Calculations on CrMn (Imma) with DFT (r2SCAN) yield a largest spin moment within a sphere of 3.69 μB.

With r2SCAN+U, we obtain for Ca2CoPdO5 (Cmc21) a largest spin moment within a sphere of 2.40 μB and a best other order less best altermagnet of -31 meV per magnetic atom.

With r2SCAN+U, we obtain for In2Cr3O8 (C2/m) a largest spin moment within a sphere of 2.39 μB.

With DFT (r2SCAN), we obtain for CuAsO4 (I41md) a largest spin moment within a sphere of 0.96 μB and a best other order less best altermagnet of -7.0 meV per magnetic atom.

Calculations on Np2H2SeS (P-3m1) with DFT (r2SCAN) yield a largest spin moment within a sphere of 3.28 μB.

With r2SCAN+rVV10, we obtain for Ag2OsBr6 (R-3) a largest spin moment within a sphere of 1.14 μB.

With r2SCAN+U, we obtain for Pb2Mn2O5 (Pnma) a largest spin moment within a sphere of 3.39 μB and a best other order less best altermagnet of -33 meV per magnetic atom.

With r2SCAN+U, we obtain for lammerite (Cu3(AsO4)2) a largest spin moment within a sphere of 0.74 μB, a mean spin splitting in the top 1 eV of filled states of 0.016 eV, a mean spin splitting in the bottom 1 eV of empty states of 0.011 eV and a best other order less best altermagnet of 2.0 meV per magnetic atom.

With DFT (r2SCAN), we obtain for MnCo (Cm) a largest spin moment within a sphere of 3.45 μB.

With r2SCAN+rVV10, we obtain for LiTl3Np2Te6 (C2/m) a largest spin moment within a sphere of 3.35 μB.

Calculations on Mn2P4O13 (C2221) with r2SCAN+U yield a largest spin moment within a sphere of 3.31 μB and a best other order less best altermagnet of -0.8 meV per magnetic atom.

With DFT (r2SCAN), we obtain for Zr6VZn5 (Cmmm) a largest spin moment within a sphere of 2.19 μB.

Calculations on GeVTe6 (C2/m) with r2SCAN+rVV10 yield a largest spin moment within a sphere of 1.42 μB.

Calculations on MnPd4Au2 (P1) with DFT (r2SCAN) yield a largest spin moment within a sphere of 4.25 μB.

With DFT (r2SCAN), we obtain for HfFeRuAl (F-43m) a largest spin moment within a sphere of 1.83 μB.

With r2SCAN+U, we obtain for NiSbAsO6 (P-31c) a largest spin moment within a sphere of 1.76 μB, a mean spin splitting in the top 1 eV of filled states of 0.013 eV, a mean spin splitting in the bottom 1 eV of empty states of 0.011 eV and a best other order less best altermagnet of 1.9 meV per magnetic atom.

With r2SCAN+U+rVV10, we obtain for Cu(H3PO4)2(H2PO4)2 (P-1) a largest spin moment within a sphere of 0.77 μB.

Calculations on Hf2ZrFe3 (P4/mmm) with DFT (r2SCAN) yield a largest spin moment within a sphere of 1.18 μB.

With r2SCAN+U, we obtain for CaCr(CO3)2 (P-1) a largest spin moment within a sphere of 3.16 μB.

With r2SCAN+rVV10, we obtain for UO2At (Cmcm) a largest spin moment within a sphere of 0.88 μB.

Calculations on Ba3Y2Cu2PtO10 (C2/m) with DFT (r2SCAN) yield a largest spin moment within a sphere of 0.62 μB.

With DFT (r2SCAN), we obtain for Li4PdSbO6 (C2) a largest spin moment within a sphere of 0.55 μB.

With r2SCAN+U, we obtain for Li5Ni3Mn2O10 (P-1) a largest spin moment within a sphere of 2.61 μB.

Calculations on FeRhIr6 (P4/mmm) with DFT (r2SCAN) yield a largest spin moment within a sphere of 3.22 μB.